DFT results

- SrCu₄Al₈ (space group I4/mmm, no. 139): r2SCAN shortest Cu–Al bond length 2.57 angstrom, minimum Cu–Cu interatomic distance 2.57 angstrom, minimum Al–Al interatomic distance 2.66 angstrom, shortest Sr–Al bond length 3.10 angstrom
- Ca₇Ge₃N₂ (space group Cmmm, no. 65): r2SCAN shortest Ca–N bond length 2.26 angstrom, minimum Ge–Ge interatomic distance 2.91 angstrom, shortest Ca–Ge bond length 3.13 angstrom